First-principles data

With DFT-PBEsol, we obtain for S at the coincidence interface of Cu(111) with Si-terminated 3C-SiC(111) (one solute atom per 0.72 nm², matched at 13:9 surface cells, rotated by 13.9°, SiC strained by -1.4% and -1.4%) (remark: the same calculation in r2SCAN missed its lab check; an idealized interface, with no sites tried inside the SiC; the conductor would break within itself first; includes a transfer of charge that parted faces wouldn't have) a change in Griffith work of interfacial separation per solute atom (Rice-Wang, negative if embrittling), solute on the SiC fracture surface of -2.50 eV.

Calculations on interstitial N at the coincidence interface of Pnma NiSi(010) with two sheets of graphene (one solute atom per 1.13 nm², matched at 4:21 surface cells, rotated by 12.6°, graphene strained by 2.4% and 1%) with RPBE+D4 (remark: the same calculation in r2SCAN missed its lab check; an idealized interface, with no sites tried inside the graphene) yield a change in Griffith work of interfacial separation per solute atom (Rice-Wang, negative if embrittling), solute on the NiSi fracture surface of 0.06 eV.

With DFT-r2SCAN, we obtain for Al-substituting Cl at the [001] symmetric tilt Σ5 (310) grain boundary in CsCl-type RhAl (0.84 nm² per solute atom) (remark: not checked against measurements) a solute-induced change in the work of separation per solute atom in the Rice-Wang model, lowest-energy site on either fracture surface (negative = embrittling) of -3.43 eV, a Δ(2γ_int), solute at its most stable site on either fracture surface of -0.65 J m⁻² and a free-surface segregation energy ΔE_seg^FS in RhAl, relative to the solute on a substitutional bulk site, for the most stable site on either fracture surface (negative = segregation favored) of -5.78 eV.

Calculations on Ag_Si at the Σ11 (113)[1-10] symmetric tilt grain boundary in CaF2-type CoSi2 (0.94 nm² per solute atom) with DFT-PBEsol (remark: not checked against measurements; the fracture surfaces are metastable) yield a solute-induced change in the work of separation per solute atom in the Rice-Wang model, lowest-energy site on either fracture surface (negative = embrittling) of -0.63 eV.

With DFT-r2SCAN, we obtain for Cu at the (21-31) twin boundary in hcp Ru (one solute atom per 0.93 nm²) (remark: only its sign was checked against measurements; the host has moments that may be an artifact) a Rice-Wang strengthening energy per solute atom (positive = strengthening, negative = embrittling), solute left at its as-cleaved site of -0.76 eV and a change in work of separation per unit area (solute left in its as-cleaved position) of -0.13 J m⁻².

With DFT-r2SCAN, we obtain for Ti at the Σ19 (116)[1-10] symmetric tilt grain boundary in bcc Mo (one solute atom per 0.61 nm²) (remark: only its sign was checked against measurements) a Rice-Wang strengthening energy per solute atom (positive = strengthening, negative = embrittling), solute left at its as-cleaved site of 0.14 eV and a change in work of separation per unit area (solute left in its as-cleaved position) of 0.04 J m⁻².

With DFT-PBEsol, we obtain for S substituting for Al at the coincidence interface of Al-terminated θ-CuAl2(001) with TiN(001) (one solute atom per 0.72 nm², matched at 1:4 surface cells, rotated by 0°, TiN strained by 0.3% and 0.3%) (remark: the same calculation in r2SCAN missed its lab check; an idealized interface, with no sites tried inside the TiN) a change in Griffith work of interfacial separation per solute atom (Rice-Wang, negative if embrittling), solute on the CuAl2 fracture surface of -1.63 eV.

Calculations on Zn at the Σ11 (113)[1-10] symmetric tilt grain boundary of fcc Rh (0.84 nm² per solute atom) with RPBE (remark: only its sign in r2SCAN was checked against measurements) yield a solute-induced change in the work of separation per solute atom in the Rice-Wang model, lowest-energy site on either fracture surface (negative = embrittling) of -0.56 eV.

With RPBE, we obtain for interstitially dissolved O at the [001] symmetric tilt Σ5 (210) boundary in CsCl-type RuAl (1.19 nm² per solute atom) (remark: not checked against measurements) a Rice-Wang strengthening energy per solute atom (positive = strengthening, negative = embrittling), solute left at its as-cleaved site of -1.56 eV.

Calculations on interstitial N at the coincidence interface of Si-terminated CoSi2(111) with two sheets of graphene (one solute atom per 1.10 nm², matched at 3:7 surface cells, rotated by 10.9°, graphene strained by 0.1% and 0.1%) with r2SCAN+rVV10 (remark: the same calculation in r2SCAN missed its lab check; an idealized interface, with no sites tried inside the graphene) yield a change in Griffith work of interfacial separation per solute atom (Rice-Wang, negative if embrittling), solute on the CoSi2 fracture surface of 0.03 eV and a shift in the work of separation per unit interface area due to segregation, for cleavage leaving the solute on CoSi2 of 0.00 J m⁻².

With DFT-r2SCAN, we obtain for an B interstitial located at the Sigma 9 (221)[1-10] symmetric tilt boundary in NiAl of CsCl type (0.74 nm² per solute atom) (remark: not checked against measurements; the cut leaves faces that lie above the crystal's plain ones) a solute-induced change in the work of separation per solute atom in the Rice-Wang model, lowest-energy site on either fracture surface (negative = embrittling) of -2.13 eV, a Δ(2γ_int), solute at its most stable site on either fracture surface of -0.46 J m⁻² and a free surface segregation energy E_seg (bulk NiAl interstitial reference, solute in its lowest-energy site on either fracture surface, exothermic negative) of -4.10 eV.

With RPBE, we obtain for substitutional S on the Sc site at the Σ5 (310)[001] symmetric tilt grain boundary in L1₂-ordered Al3Sc (1.06 nm² per solute atom) (remark: not checked against measurements) a solute-induced change in the work of separation per solute atom in the Rice-Wang model, lowest-energy site on either fracture surface (negative = embrittling) of -2.01 eV.

Calculations on Mn at the Σ13 (320)[001] symmetric tilt grain boundary in fcc Cu (one solute atom per 0.69 nm²) with RPBE (remark: only its sign in r2SCAN was checked against measurements) yield a solute-induced change in the work of separation per solute atom in the Rice-Wang model, lowest-energy site on either fracture surface (negative = embrittling) of 0.33 eV.

Calculations on C substituting for Si at the coincidence interface between O-terminated α-quartz SiO2(0001) and B20 CoSi(001) (1.54 nm² of interface per solute atom, surface cell ratio 8:7, relative rotation 0°, residual SiO2 strain 2.9% / 1.8%) with DFT-PBEsol (remark: the same calculation in r2SCAN missed its lab check; an idealized interface, with no sites tried inside the SiO2; the partner has distorted; the host has moments that may be an artifact; the interface was relaxed in a higher electronic state; the conductor would break within itself first; the fracture surfaces are metastable; the bare oxygen-rich face may have a lower form) yield a change in Griffith work of interfacial separation per solute atom (Rice-Wang, negative if embrittling), solute on the CoSi fracture surface of -1.38 eV.

With RPBE, we obtain for Mn at the Σ3 (112)[1-10] symmetric tilt grain boundary in fcc Ir (one solute atom per 0.72 nm²) (remark: only its sign in r2SCAN was checked against measurements) a solute-induced change in the work of separation per solute atom in the Rice-Wang model, lowest-energy site on either fracture surface (negative = embrittling) of -0.21 eV.

With DFT-r2SCAN, we obtain for Al_Si at the (211) twin boundary in C11b WSi2 (0.85 nm² per solute atom) (remark: not checked against measurements) a solute-induced change in the work of separation per solute atom in the Rice-Wang model, lowest-energy site on either fracture surface (negative = embrittling) of 0.72 eV, a Δ(2γ_int), solute at its most stable site on either fracture surface of 0.13 J m⁻² and a free-surface segregation energy ΔE_seg^FS in WSi2, relative to the solute on a substitutional bulk site, for the most stable site on either fracture surface (negative = segregation favored) of 0.08 eV.

Calculations on Ta at the coincidence interface of Ru(0001) with β-Si3N4(0001) (one solute atom per 1.58 nm², matched at 25:3 surface cells, rotated by 30°, Si3N4 strained by 2.6% and 2.6%) with DFT-PBEsol (remark: the same calculation in r2SCAN missed its lab check; an idealized interface, with no sites tried inside the Si3N4) yield a Rice-Wang change in work of separation per solute atom, solute on the Ru fracture surface (negative if embrittling) of 0.63 eV.

Calculations on Ga at the fcc Ag Σ9 (221)[1-10] symmetric tilt GB (0.76 nm² per solute atom) with RPBE (remark: only its sign in r2SCAN was checked against measurements) yield a solute-induced change in the work of separation per solute atom in the Rice-Wang model, lowest-energy site on either fracture surface (negative = embrittling) of 0.09 eV.

Calculations on Sb substituting for Si at the coincidence interface of B20 CoSi(001) with Ta-terminated WC-type TaN(0001) (1.54 nm² of interface per solute atom, surface cell ratio 8:21, relative rotation 0°, residual TaN strain -0.5% / -1.5%) with DFT-r2SCAN (remark: this method missed its lab check; an idealized interface, with no sites tried inside the TaN; the host has moments that may be an artifact; the interface was relaxed in a higher electronic state; the conductor would break within itself first) yield a change in Griffith work of interfacial separation per solute atom (Rice-Wang, negative if embrittling), solute on the CoSi fracture surface of -1.94 eV and a shift in the work of separation per unit interface area due to segregation, for cleavage leaving the solute on CoSi of -0.20 J m⁻².

Calculations on Zn at the Cu(111)/TiN(111) coincidence interface with Ti-terminated TiN (0.66 nm² of interface per solute atom, surface cell ratio 4:3, relative rotation 30°, residual TiN strain -2.4% / -2.4%) with RPBE (remark: the same calculation in r2SCAN missed its lab check; an idealized interface, with no sites tried inside the TiN; the conductor would break within itself first) yield a Rice-Wang change in work of separation per solute atom, solute on the Cu fracture surface (negative if embrittling) of -0.13 eV.

Calculations on Cu replacing Al at the coincidence interface of Al3Sc(111) with O-terminated α-quartz SiO2(0001) (0.87 nm² of interface per solute atom, surface cell ratio 3:4, relative rotation 30°, residual SiO2 strain 1.7% / 1.7%) with DFT-PBEsol (remark: the same calculation in r2SCAN missed its lab check; an idealized interface, with no sites tried inside the SiO2; the partner has distorted; a lower structure may exist; the conductor would break within itself first; the fracture surfaces are metastable; the bare oxygen-rich face may have a lower form) yield a change in Griffith work of interfacial separation per solute atom (Rice-Wang, negative if embrittling), solute on the Al3Sc fracture surface of 0.73 eV.

With RPBE, we obtain for Cu at the Mo(110)/β-Si3N4(0001) coincidence interface (1.05 nm² of interface per solute atom, surface cell ratio 15:2, relative rotation 19.5°, residual Si3N4 strain 3.6% / 1.5%) (remark: the same calculation in r2SCAN missed its lab check; an idealized interface, with no sites tried inside the Si3N4; the fracture surfaces are metastable; includes a transfer of charge that parted faces wouldn't have) a change in Griffith work of interfacial separation per solute atom (Rice-Wang, negative if embrittling), solute on the Si3N4 fracture surface of -0.29 eV.

With RPBE, we obtain for As substituting for Si at the coincidence interface of C54 TiSi2(001) with Si-terminated 3C-SiC(111) (one solute atom per 0.59 nm², matched at 3:7 surface cells, rotated by 10.7°, SiC strained by 1.6% and 1%, with a the shortest axis and c the longest) (remark: the same calculation in r2SCAN missed its lab check; an idealized interface, with no sites tried inside the SiC) a change in Griffith work of interfacial separation per solute atom (Rice-Wang, negative if embrittling), solute on the TiSi2 fracture surface of -0.76 eV.

Calculations on MnP-type NiSi with S substituted on Si sites at the (111) twin boundary (1.14 nm² per solute atom) with RPBE (remark: not checked against measurements; the cut leaves faces that lie above the crystal's plain ones) yield a solute-induced change in the work of separation per solute atom in the Rice-Wang model, lowest-energy site on either fracture surface (negative = embrittling) of -1.65 eV.

With RPBE, we obtain for interstitial N at the metastable form of the Σ5 (310)[001] symmetric tilt grain boundary in θ-CuAl2 (one solute atom per 0.91 nm²) (remark: not checked against measurements; a lower structure may exist) a solute-induced change in the work of separation per solute atom in the Rice-Wang model, lowest-energy site on either fracture surface (negative = embrittling) of 0.00 eV.

With DFT-PBEsol, we obtain for Co at the coincidence interface of Cu(111) with β-Si3N4(0001) (one solute atom per 0.50 nm², matched at 9:1 surface cells, rotated by 0°, Si3N4 strained by -0.3% and -0.3%) (remark: the same calculation in r2SCAN missed its lab check; an idealized interface, with no sites tried inside the Si3N4; the conductor would break within itself first; the fracture surfaces are metastable; includes a transfer of charge that parted faces wouldn't have) a change in Griffith work of interfacial separation per solute atom (Rice-Wang, negative if embrittling), solute on the Si3N4 fracture surface of 0.54 eV.

Calculations on interstitial H at the (113) twin boundary in C54 TiSi2 (one solute atom per 0.72 nm², with a the shortest axis and c the longest) with DFT-r2SCAN (remark: not checked against measurements; the fracture surfaces are metastable) yield a Rice-Wang strengthening energy per solute atom (positive = strengthening, negative = embrittling), solute left at its as-cleaved site of -0.46 eV, a change in work of separation per unit area (solute left in its as-cleaved position) of -0.10 J m⁻² and a segregation energy to the free surface from an interstitial site in bulk TiSi2, solute left where cleavage leaves it (negative if bound) of -1.06 eV.

Calculations on Th at the coincidence interface of Ir(111) with N-terminated TiN(111) (one solute atom per 1.02 nm², matched at 16:13 surface cells, rotated by 13.9°, TiN strained by 0.8% and 0.8%) with DFT-r2SCAN (remark: this method missed its lab check; an idealized interface, with no sites tried inside the TiN) yield a Rice-Wang change in work of separation per solute atom, solute on the Ir fracture surface (negative if embrittling) of -0.19 eV and a change in work of separation per unit area (solute on the Ir fracture surface) of -0.03 J m⁻².

With DFT-r2SCAN, we obtain for Ru-segregated Mo(110)/TiN(001) coincidence interface (0.84 nm² of interface per solute atom, surface cell ratio 12:10, relative rotation 26.2°, residual TiN strain -1.9% / -4.1%) (remark: this method missed its lab check; an idealized interface, with no sites tried inside the TiN; the fracture surfaces are metastable) a Rice-Wang change in work of separation per solute atom, solute on the Mo fracture surface (negative if embrittling) of -0.27 eV and a change in work of separation per unit area (solute on the Mo fracture surface) of -0.05 J m⁻².

Calculations on O segregated to the coincidence interface between Ir(111) and Ti(0001) (1 solute per 1.02 nm², 16:13 surface unit cell match, twist angle 13.9°, Ti strain 2.7% and 2.7%) with DFT-r2SCAN (remark: this method missed its lab check; an idealized interface, with no sites tried inside the Ti; the interface's composition is only metastable; a lower structure may exist; a lower, rearranged form isn't counted; the conductor would break within itself first) yield a Rice-Wang change in work of separation per solute atom, solute on the Ir fracture surface (negative if embrittling) of 2.98 eV and a change in work of separation per unit area (solute on the Ir fracture surface) of 0.47 J m⁻².

With DFT-PBEsol, we obtain for cobalt on Al sites in the RuAl(110) / Ti-terminated TiN(111) coincidence interface (1.64 nm² of interface per solute atom, surface cell ratio 13:21, relative rotation 11.3°, residual TiN strain 1.7% / -1.2%) (remark: the same calculation in r2SCAN missed its lab check; an idealized interface, with no sites tried inside the TiN; the conductor would break within itself first) a change in Griffith work of interfacial separation per solute atom (Rice-Wang, negative if embrittling), solute on the RuAl fracture surface of 0.39 eV.

With DFT-r2SCAN, we obtain for the N-doped coincidence interface between Ru(0001) and Ti(0001) (1 solute per 1.01 nm², 16:13 surface unit cell match, twist angle 13.9°, Ti strain 2.2% and 2.2%) (remark: this method missed its lab check; an idealized interface, with no sites tried inside the Ti; the conductor would break within itself first) a Rice-Wang change in work of separation per solute atom, solute on the Ru fracture surface (negative if embrittling) of 0.77 eV and a change in work of separation per unit area (solute on the Ru fracture surface) of 0.12 J m⁻².